NH3 on Ru(10-15) with 2.4 Me-amd nm⁻² preadsorbed, 1.69 nm² cell, Me-amd: N,N'-dimethylacetamidinate by RPBE//rev-vdW-DF2 (remark: the same calculation in rev-vdW-DF2 missed its lab check on clean surfaces; the clean surface's cell may differ in width) => change in adsorption energy relative to the clean surface (positive = weaker binding) 0.67 eV
further Al atom added to Mo(110) with an existing Al coverage of 14.3 atoms nm⁻², slab cell with a surface area of 1.75 nm² by r²SCAN+rVV10//rev-vdW-DF2 (remark: the same calculation in rev-vdW-DF2 missed its lab check on clean surfaces; the clean surface's cell may differ in width) => change in adsorption energy relative to the clean surface (positive = weaker binding) 0.40 eV
RhCl3 on O/Rh(111) at an O precoverage of 9.9 atoms/nm², slab cell with a surface area of 1.01 nm² by optB88-vdW//rev-vdW-DF2 (remark: the same calculation in rev-vdW-DF2 missed its lab check on clean surfaces; the layer rearranges into a higher form than its reference, and a lower one may exist; an adsorbed state may be short-lived; it may split as it lands; the search may have missed a lower arrangement of the layer) => change in adsorption energy relative to the clean surface (positive = weaker binding) 2.40 eV